We ran r²SCAN on InTlRh2Li4 (No. 115) and found that its intraband plasma frequency is 5.86 eV, its square root of the mean-square Fermi velocity is 7.73 ×10⁵ m/s, its product of resistivity and mean free path is 11.4 ×10⁻¹⁶ Ω m², its smallest intraband plasma frequency is 5.79 eV, its ħω_p (max) is 5.89 eV and its best-axis ρλ is 11.2 ×10⁻¹⁶ Ω m².
We ran r²SCAN on Cu14ZnGe (Amm2) and found that its ⟨q_Bader⟩(Cu) is -0.01 e, its ⟨q_Bader⟩(Zn) is 0.24 e and its ⟨q_Bader⟩(Ge) is -0.11 e.